At the DD-RSH-CAM level, substitutional titanium on the indium site in InSb (remark: an unsure finite-size correction; spin-orbit coupling matters here, and is left out; less sure for a partly filled d or f shell; a charge may not be stable; this method missed its lab check) shows a trap level E$_{t}$ − E$_{v}$ (-/0) of 0.41 eV and a trap depth E$_{c}$ − E$_{t}$ (-/0) of 0.03 eV. According to ωB97X-D3(BJ), gaseous ScCl3(AsH3)⁻ (doublet, anion of: (arsine)trichloroscandium) has a zero-point energy of 0.742 eV, a minimum harmonic frequency ω$_{min}$ of 33 cm^-1 and a highest harmonic vibrational frequency of 2275 cm^-1. According to transition-state theory on r2SCAN+rVV10, the reaction [C2H5O]* + Ru(EtCp)2 → EtCp* + [C2H5O]Ru(EtCp) (Ru(EtCp)2 = bis(ethylcyclopentadienyl)ruthenium) at a full inhibitor layer of ethanol (bound by EtOH + OH* → C2H5O* + H2O; 5.6 per nm²), less one molecule per cell, on Cu$_{2}$O(100) with 5.6 bridging OH/nm² (model of native copper oxide) (A = 1.43 nm², P = 10 Pa) (remark: not checked against measurements; from a constrained structure, not a true saddle; the final products' energy is unknown; with estimated vibrations) has a log10 of net reaction events per site per second at 150 °C, disregarding competing reactions of -44.4, a log10 of net reaction events per site per second at 250 °C, disregarding competing reactions of -36.0 and a log10 of net reaction events per site per second at 350 °C, disregarding competing reactions of -30.2. According to rev-vdW-DF2, subsurface interstitial F under the Si-terminated CoSi2(111) surface (the most weakly bound atom of an adsorbed layer of 4.0 F atoms/nm² (2 per cell), with the others left on the surface, most stable site up to 2.58 Å deep) (remark: this method missed its lab check on pure metals; the thin clean slab is slightly more stable with its upper planes slid; metastable, as a structure with a displaced host atom lies lower) has a relative energy vs. surface F of 3.48 eV.